DFT results

DFT-r2SCAN gives P on C's site next to interstitial N in 4H-SiC (P63mc) (4H polytype, charge 0, C1 symmetry) a N-C bond distance at the defect site of 1.433 angstrom and a total magnetic moment (spin contribution) of 0 μB.

DFT-r2SCAN gives an interstitial O2 molecule in amorphous In-Ga oxide (In:Ga = 1:5) (charge -1, as a superoxide ion, with O bonded to Ga at 2.02 Å, and O bonded to Ga at 2.26 Å) (remark: a learned potential made the glass) a r(O–O) of 1.320 angstrom, a wavenumber of the highest harmonic normal mode of the defect in a frozen host of 1192 cm^-1 and an average net Bader charge on that O of -0.41 e.

r2SCAN+rVV10 gives initially bare Al(110), after adsorbing 26.7 O per nm² (0.90 nm² cell) (remark: a rebuilt layer, which a real surface needn't reach) an average Bader charge of added O bonded to 3 Al, at least one of which lies more than 0.6 Å above it of -1.76 e and an avg. O-Al bond length (added O bonded to 3 Al, ≥1 of them over 0.6 Å above it) of 1.806 angstrom.

DFT-r2SCAN predicts that an O atom (bonded to 1 Ga and 3 Zn; 3.48 Å from the defect) at interstitial H (charge +1; as a hydroxyl; nearest metals Ga at 2.4 Å, Ga at 2.6 Å, Zn at 2.6 Å, Zn at 2.6 Å and Zn at 2.6 Å) in a-GaZnO (Ga:Zn = 1:1) (remark: not checked against measurements; a learned potential made the glass; includes a lasting rearrangement of the glass; without the cell's charged background, about 0.2 eV higher per unit of positive charge; with the core hole its sign may differ) has an O 1s BE shift (initial state only) vs. mean O BE of the defect-free film of 0.57 eV and an initial-state ΔBE(O 1s) vs. the same atom without the defect of 0.27 eV.

RPBE predicts that an isolated Pt adatom on Ru(0001) (unreacted with the surface) (remark: the same calculation in r2SCAN+rVV10 missed its lab check) has a −E$_{ads}$, relative to the free atom (positive for stable adsorption) of 4.64 eV.

r2SCAN ΔSCF on r2SCAN+rVV10 geometries gives a C atom (in a molecule with no bond to the surface; bonded to 3 H and C) of intact adsorbed EtOH on hydroxylated α-Al$_{2}$O$_{3}$(0001) surface with 15.3 bridging OH groups per nm² (0.73 nm⁻² coverage) (remark: not checked against measurements) a core-level C 1s binding-energy shift (relative to C bonded to 3 H and C in gaseous EtOH) of -0.98 eV, an initial-state part of the C 1s shift (relative to C bonded to 3 H and C in gaseous EtOH) of -0.01 eV and a final-state (screening) part of the C 1s shift (relative to C bonded to 3 H and C in gaseous EtOH) of -0.97 eV.

BEEF-vdW on rescaled rev-vdW-DF2 geometries predicts that subsurface Cl interstitial at the Si-terminated (112) surface of tetragonal WSi$_{2}$ (1.2 Cl atoms/nm², lowest-energy site 2.15–4.3 Å below the surface) (remark: the same calculation in rev-vdW-DF2 missed its lab check on pure metals; metastable, as a structure with a displaced host atom lies lower) has a formation energy of absorbed chlorine from HCl(g) with ½ H$_{2}$(g) as byproduct (negative means exothermic) of 8.52 eV and an energy relative to adsorbed Cl of 10.07 eV.

B3LYP-D4/C-PCM gives the third intermediate in the aqueous cleavage of the Si-N bond of SiF2-NH in the ring SiF2NH(SiH2NH)2 (a cluster model of silicon nitride) by water (3 further explicit waters, in pure water, associative path; at this point: adduct) a d(Si–N) for the bond to the leaving group of 2.019 angstrom, a Si–O distance to the incoming group of 1.658 angstrom and a ∠(new ligand–central atom–leaving group) of 85 deg.

RPBE//r2SCAN+rVV10 predicts that the reaction O-TaCl4* + BEt3 → O-TaEtCl3* + BEt2Cl (ligand swap with a co-reactant; following O-H* + TaCl5 → O-TaCl4* + HCl; the grafted Ta is bonded to one O and one OH of the surface) on OH-terminated α-cristobalite SiO$_{2}$(101), 4.9 single SiOH/nm² (1.63 nm² supercell) (remark: not checked against measurements) has a reactant adsorption energy (negative if bound) of 0.46 eV, a net reaction energy including product desorption, from separated reactants to separated products of 0.21 eV, an energy of reaction from isolated reactants to isolated products, at the best site identified of 0.33 eV, an energy change from separated reactants to products still adsorbed on the surface of 0.88 eV and an E$_{des}$ (product) of -0.68 eV.

r2SCAN+rVV10 predicts that tricarbonyl(cycloheptatriene)molybdenum adsorbed on a full inhibitor layer of 3-hexyne (bound by hexyne → C6H9* + ½ H2; 3.3 per nm²) on Mo(110) (clean surface) (surface cell area 1.54 nm²) has a closest Mo···H contact, Mo of the molecule to H of an inhibitor of 3.14 angstrom, an elevation of the precursor's Mo above the highest non-hydrogen atom of the undisturbed layer of 3.1 angstrom and a net molecular charge in the adsorbed state (Bader partitioning) of -0.01 e.

DFT-r2SCAN gives a Ga atom (bonded to 5 O; 2.85 Å from the defect) at an O vacancy holding one H (charge -1; as H on metal; the missing O was bonded to 3 Ga and 1 Zn; nearest metals Ga at 2.0 Å, Ga at 2.2 Å, Ga at 2.4 Å, Zn at 2.4 Å and Ga at 3.0 Å) in amorphous In-Ga-Zn-O (In:Ga:Zn = 1:3:2) (remark: not checked against measurements; a learned potential made the glass; it may ionize in a larger cell; metals trap two of the electrons, and in HSE06 such forms are almost never as stable as charge +1; includes a lasting rearrangement of the glass; without the cell's charged background, about 0.2 eV higher per unit of positive charge; with the core hole its sign may differ) a Ga 1s BE shift (initial state only) vs. mean Ga BE of the defect-free film of -0.12 eV and an initial-state ΔBE(Ga 1s) vs. the same atom without the defect of -0.22 eV.

DFT-HSE06 predicts that Ga on Si's site next to Sn on Si's site in diamond cubic Si (Fd-3m) (charge 0, spin 1/2, about C3v symmetry, nucleus: Sn with 3 Si at 2.53 Å and 1 Ga at 2.66 Å, part of the defect and with the most spin) (remark: probably depends on the cell's size; the isotropic part lacks core polarization) has an a$_{iso}$(¹¹⁹Sn) of -167 MHz and a ¹¹⁹Sn dipolar hyperfine coupling T (A∥ = a$_{iso}$ + 2T) of -224 MHz.

HSE06 on r2SCAN geometries predicts that an extra Ru atom in porous organosilicate glass (SiCOH) with two methyl groups to three Si (mean over cells' lowest sites) (remark: not checked against measurements; the glass is a bond-switching model) has a (+1/+2) double donor level above the valence band of 1.60 eV, a (0/+1) donor level above the valence band of 3.48 eV and a (-1/0) acceptor level above the valence band of 5.49 eV.

DFT-HSE06 predicts that the H-H pair (H$_\text{i}$–H$_\text{i}$) in monoclinic hafnium(IV) oxide (#14) (M$_{tot}$ = 1 μ_B at q = +1, M$_{tot}$ = 0 μ_B at q = 0, metastable state at q = 0) (remark: one charge is never the lowest (negative U)) has a (0/+1) donor level above the valence band of 5.45 eV and a (0/+1) donor level below the conduction band of 0.27 eV.

r2SCAN+rVV10 predicts that the added Co atom (originally bonded to 3 Co) on Co(0001) carrying one adatom (1.31 nm² supercell) has a QTAIM charge of the Co atom of 0.11 e and a length of the shortest bond between Co and a surface atom of 2.24 angstrom.

rev-vdW-DF2 predicts that the reaction Al(Me-amd)(CH3)2* → Al(CH3)2* + Me-amd* on Ni(111) (Me-amd: N,N'-dimethylacetamidinate) (remark: this method puts whole depositions too far uphill) has a reaction energy with each species adsorbed separately of 0.19 eV.

PBE0-D3(BJ)//ωB97X-D3(BJ) predicts that the homogeneous gas reaction in which TiCl$_{4}$ and SiH$_{2}$Cl$_{2}$ swap ligands to yield TiHCl$_{3}$ and SiHCl$_{3}$ (remark: not checked against measurements; part of the path wasn't followed, so the barrier may be higher) has a ΔH‡(298 K) from separated reactants on the singlet surface of 97.0 kJ mol⁻¹.

r2SCAN with HSE06 band edges predicts that a substitutional Fe impurity at the Ge site in quartz-type germanium(IV) oxide (remark: such peaks were too low in GaN; this method missed its lab check on levels) has a PL peak position for radiative hole capture by the -1 charge state of 1.93 eV.

ωB97M-V//ωB97X-D3(BJ) gives the gas-phase DEA pathway of Ir(CO)$_{3}$ with Ir(CO)$_{2}$⁻ as the ionic fragment and CO as the neutral fragment (remark: not checked against measurements; unsure, as CCSD(T) disagrees) a thermodynamic energy threshold E$_{thr}$ at 0 K of -0.42 eV.

DFT-PBEsol gives MoSi2-type Hf$_{2}$Cu (#139) a lattice constant a of 3.139 angstrom and a c lattice constant of 11.008 angstrom. In experiments on it, a = 3.164, c = 11.153 Å (C11b).

HSE06 on r2SCAN geometries gives an In atom (bonded to 6 O; 2.95 Å from the defect) at interstitial H (charge +1; as a hydroxyl; nearest metals Ga at 2.4 Å, In at 2.6 Å, In at 2.6 Å, In at 2.9 Å and Ga at 3.2 Å) in amorphous In-Ga-Zn oxide (In:Ga:Zn = 4:1:1) (remark: such values missed their lab check, which had only other elements; a learned potential made the glass; the sign means little, as η is near 1) a ¹¹⁵In NMR quadrupolar coupling parameter C_Q of -131 MHz.

HSE06 (relaxed in HSE06) predicts that one H substituting for O in amorphous In-Ga-Zn oxide (In:Ga:Zn = 2:1:1) (mean value over the sites) (remark: a learned potential made the glass; not checked against measurements) has a minimum one-step migration barrier of H from a metal cation to a lattice oxygen, giving OH, in the +1 charge state of 1.25 eV and a ΔE‡ of the lowest-barrier H hop among metals, defect charge +1 of 1.72 eV.

rev-vdW-DF2 gives SiN(CH3)2 adsorbed on Si-terminated hexagonal MoSi2(10-11) a net Bader charge of the adsorbate of 0.13 e, an adsorption-induced work function change at a coverage of one adsorbate per 1.07 nm² of -0.80 eV and an upper end of the adsorbate's harmonic vibrational spectrum of 3010 cm^-1.

DFT-HSE06 predicts that the vacancy-H pair (V$_\text{N}$–H$_\text{i}$) in sinoite (disilicon dinitride oxide) (charge +1, spin 1/2, about C1 symmetry, nucleus: Si with 1 O at 1.60 Å and 2 N at 1.69 to 1.71 Å, with the most spin) (remark: this charge is never the stable one; the isotropic part lacks core polarization) has a smallest-magnitude principal value of the ²⁹Si hyperfine tensor of -298 MHz, a median-magnitude eigenvalue of A(²⁹Si) of -300 MHz and a largest-magnitude principal component of A(²⁹Si) of -388 MHz.

HSE06 on r2SCAN geometries gives an O atom (bonded to 2 In and 1 Ga at 1.82 to 2.11 Å) in amorphous InGaZnO4 (defect-free, quenched sample 7) (remark: such values missed their lab check; a learned potential made the glass) a ¹⁷O quadrupolar coupling constant C_Q of 6.15 MHz.

HSE06-D3(BJ)//r2SCAN+rVV10 gives the etch step *TiF2 + HF(g) → *TiF2-F + H (on 1 F) (HF splitting its H-F bond) on fluorinated anatase TiO2(101), with 5.2 terminal F and 5.2 bridging F per nm² (cell area 1.16 nm²) (remark: not checked against measurements; other bonds change too; the product isn't quite the equation's) an energy barrier for the reverse reaction of 0.85 eV.

ωB97M-V//ωB97X-D3(BJ) predicts that the insertion reaction WOF$_{4}$ + SiCl$_{2}$ → WO(SiCl$_{2}$F)F$_{3}$ in the gas phase (remark: this method missed its lab check on transition metals' reaction enthalpies) has a 298 K reaction enthalpy of -139.6 kJ mol⁻¹, a Gibbs free energy of reaction at 100 °C and 1 bar of -81.5 kJ mol⁻¹, a Gibbs free energy of reaction at 200 °C and 1 bar of -65.1 kJ mol⁻¹, a Gibbs free energy of reaction at 300 °C and 1 bar of -48.6 kJ mol⁻¹ and a Gibbs free energy of reaction at 400 °C and 1 bar of -32.2 kJ mol⁻¹.

optB88-vdW//rev-vdW-DF2 gives the reaction NH3* + Cl* → NH2* + HCl* on Si-terminated ZrSi2(021) (axes c < a < b) (remark: not checked against measurements) a reaction energy with each species adsorbed separately of 0.92 eV.

DFT-PBEsol predicts that Cl impurity at the coincidence interface of (111)-oriented Cu and (0001)-oriented Ru (A = 0.72 nm² per solute, coincidence lattice of 13:12 surface meshes, azimuthal rotation 16.1°, Ru strained by -2.7% and -2.7%) (remark: the same calculation in r2SCAN missed its lab check; an idealized interface, with no sites tried inside the Ru; the conductor would break within itself first) has a Rice-Wang strengthening energy per solute atom (positive = strengthening, negative = embrittling), solute remaining on the Ru surface of -3.52 eV.

DFT-r2SCAN gives slip by 1/2[1-10] on (110) in TaC (Fm-3m) (under 2% tensile biaxial strain in the plane) (remark: not checked against measurements) an unstable SFE with out-of-plane relaxation only of 1463 mJ/m², a position of the unstable stacking fault as a fraction of the slip vector (normal relaxation only) of 0.42 and an ideal shear strength (atoms relaxed only normal to the slip plane) of 23.57 GPa.

ωB97M-V/SMD//B3LYP-D4 with 12 explicit outer waters gives the aqueous species GeF$_{6}$²⁻ (octahedral structure, 2S + 1 = 1) a summed IAO partial charge of the outer waters of -0.34 e.

rev-vdW-DF2 predicts that Al(iPr-amd)I adsorbed on Al/Co-terminated CoAl(110) (iPr-amd: N,N'-diisopropylacetamidinate) (remark: a bond is so stretched that an adsorbate may be little more than its pieces; some starts fell apart, so it may be short-lived) has a largest Al-N bond length inside the adsorbate of 1.94 angstrom and a largest C-N bond length inside the adsorbate of 1.46 angstrom.